[PBE] LiBaB3S6 (Cc, #9), under biaxial strain of +1% in the (001) plane (remark: doubtful): m_h* (harmonic average over directions) = 1.791 m₀